First-principles data

## Cs₂Te₅ (C2/m, No. 12)
r2SCAN meta-GGA results
hole mass (harmonic mean over directions): 0.433 m_e